First-principles data

* Ca4F6BrCl [Pm]: DFT (PBE) mixing enthalpy with respect to R3m Ca2F3Cl and R3m Ca2F3Br 1.939 meV atom⁻¹